DFT-r2SCAN run on Si3N4, primary knock-on silicon atom, β-Si3N4 structure, bonded to 4 N, 182-atom cell at 0 K, kicked along [0.23 0.03 -0.26 1], 60° from pointing at a bonded neighbour, on a line that passes 1.2 Å from the N atom 3.4 Å ahead, one trajectory after a recoil of 35.7 eV (remark: not checked against measurements) finished: maximum potential energy along the trajectory relative to the perfect crystal = 28.71 eV
RPBE on r2SCAN geometries run on Si (space group Fd-3m), primary knock-on silicon atom, bonded to 4 Si, 144-atom cell at 0 K, kicked along [-0.33 -0.95 -1], 49° from pointing at a bonded neighbour, on a line that passes 0.9 Å from the Si atom 3.7 Å ahead, one trajectory after a recoil of 11.9 eV (remark: not checked against measurements) finished: maximum potential energy along the trajectory relative to the perfect crystal = 9.80 eV